Within r2SCAN on HSE06 geometries, Re on Si's site in 4H-SiC (P63mc) (4H polytype, charge +2, spin 1/2, on the quasi-cubic site of Si, about C1 symmetry, nucleus: C with 3 Si at 1.92 to 1.96 Å and 1 Re at 1.95 Å, 1.95 Å from the atom with the most spin) is found to have an integrated spin magnetization in the atom's Voronoi volume of 0.027 electrons.
Within PBEsol on HSE06 geometries, the Cd_Si defect in zincblende SiGe (an ordered alloy, charge 0, spin 1, about C3v symmetry, nucleus: Ge with 4 Si at 2.40 to 2.41 Å, 3.81 Å from the atom with the most spin, mean of 6 alike) (remark: the ground state is unsure; probably depends on the cell's size) is found to have an integrated spin magnetization in the atom's Voronoi volume of 0.028 electrons.
S_O–V_O in monoclinic HfO2 (P2_1/c) (charge +1, spin 1/2, on the O site with 3 Hf at a mean 2.08 Å and the O site with 3 Hf at a mean 2.08 Å, about C1 symmetry, nucleus: Hf with 6 O at 2.04 to 2.22 Å, with the most spin) was studied in DD-PBE0 on HSE06 geometries, where its integrated spin magnetization in the atom's Voronoi volume equals 0.227 electrons.
Within r2SCAN on HSE06 geometries, Se_Si–Te_Si in diamond cubic Si (Fd-3m) (charge +1, spin 1/2, about C3v symmetry, nucleus: Si with 4 Si at 2.36 Å, 5.81 Å from the atom with the most spin, mean of 6 alike) (remark: probably depends on the cell's size; sensitive to the k-mesh) is found to have an integrated spin magnetization in the atom's Voronoi volume of 0.008 electrons.